{"formula": "monoclinic Hf₃ZrS₆Se₂", "sg": "Cm, no. 8", "case": "S-site Br (site 5 of 6), 1 in 12", "xc": "PBE+D3(BJ)", "remark": "doubtful", "total spin magnetic moment of the cell [μ_B]": 0.228, "maximum atom-resolved spin moment [μ_B]": 0.034}
{"formula": "NaLiCr2O4", "sg": "P-1", "case": "neutral N interstitial, 32-atom cell", "xc": "PBE", "total spin magnetic moment of the cell [μ_B]": 1, "maximum atom-resolved spin moment [μ_B]": 2.301}
{"formula": "rock-salt potassium chloride", "sg": "Fm-3m, no. 225", "case": "Cl-site Te, 1 in 16", "xc": "PBEsol", "total spin magnetic moment of the cell [μ_B]": 1}
{"formula": "montroydite (mercuric oxide)", "case": "O-site N, 1 in 16", "xc": "PBE+D3", "total spin magnetic moment of the cell [μ_B]": 1, "maximum atom-resolved spin moment [μ_B]": 0.852}
{"formula": "BaSrTi2O6", "sg": "P4mm", "case": "neutral O vacancy (site 1 of 4), 30-atom cell", "xc": "PBE", "remark": "doubtful: the moment doesn't fit the electron count, so bands are partly filled on this k-mesh", "total spin magnetic moment of the cell [μ_B]": 1.423, "maximum atom-resolved spin moment [μ_B]": 0.155}
{"formula": "orthorhombic MnCoF₄", "sg": "Cmm2, no. 35", "case": "neutral missing Mn atom, 24-atom cell", "xc": "PBE", "remark": "doubtful: the moment doesn't fit the electron count, so bands are partly filled on this k-mesh", "total spin magnetic moment of the cell [μ_B]": 3.945, "maximum atom-resolved spin moment [μ_B]": 4.341}
{"formula": "cubic cesium aluminate (CsAlO₂)", "sg": "Fd-3m, no. 227", "case": "neutral missing Cs atom, 32-atom cell", "xc": "LDA", "remark": "doubtful", "total spin magnetic moment of the cell [μ_B]": 0.127, "maximum atom-resolved spin moment [μ_B]": 0.011}
{"formula": "tetragonal ordered AlSb₀.₂₅As₀.₇₅", "sg": "P-42m, no. 111", "case": "neutral missing As atom (site 1 of 2), under +1.5% of biaxial strain in the (001) plane, 64-atom cell", "xc": "PBEsol", "remark": "doubtful", "total spin magnetic moment of the cell [μ_B]": 0.249, "maximum atom-resolved spin moment [μ_B]": 0.009}